Computed values

A neutral W-on-Se antisite (next to 2 Mo and 1 W) in WMo3Se4Te4 (Pmm2) (24-atom cell, from the pure elements) was studied in rev-vdW-DF2 (remark: doubtful: it includes the strain energy of another functional's geometry), where its ΔEf equals 5.28 eV.

ZnMnSiO5 (P-1) was studied in PBEsol (remark: not the ground state), where its largest atomic spin magnetic moment equals 2.525 μ_B.

Within HISS, Ti2Ni2GeSi(010) surface (Pmc2_1) (14.0 Å thick) (remark: doubtful: it includes the strain energy of another functional's geometry) is found to have a surface formation energy of 2.73 J m⁻².

Within HISS, the (100) surface of Sc5CN4 (I4/m) (10.7 Å film) is found to have an electronic density of states near the Fermi level (within about 0.2 eV) of 0.248 states/eV per atom.

PbSnSTe(010) surface (P2_1/m) (8.6 Å thick) was studied in HSE12, where its calculated smallest direct gap equals 1.853 eV.

CdInPSe (R3m) was studied in PET-MAD-S 1.6 (machine-learned potential), where its K0 equals 57 GPa.

Within r2SCAN+rVV10, TiPdNiAu (I-4m2) is found to have a formation energy per atom of -0.47 eV atom⁻¹.

V2Te3 (R-3c) was studied in PBEsol+DMFT, where its max. long-lived d moment (PM state) equals 1.703 μ_B and its maximum short-time (τ = 0) d-shell moment equals 2.446 μ_B.